[HSE] ordered Hf0.5Zr0.5O2 in P-1, triclinic, Ge_Hf defect, ordered alloy, chemical potentials referenced to the elemental phases (remark: a hybrid suits this metal reservoir poorly; not checked against measurements): defect formation enthalpy with the Fermi energy at midgap = 7.11 eV, thermodynamically stable charge state at EF = E_VBM + Eg/2 = 0.00 e, charge-state +2 formation energy (EF at the VB maximum) = 5.21 eV, charge-state 0 formation energy (EF at the VB maximum) = 7.11 eV, charge-state -2 formation energy (EF at the VB maximum) = 14.74 eV
[r2SCAN with HSE06 band edges] 3C-SiC in F-43m, Ta on Si's site, with the pure elements as reservoirs (remark: not checked against measurements): defect formation enthalpy with the Fermi energy at midgap = 1.88 eV, thermodynamically stable charge state at EF = E_VBM + Eg/2 = 1 e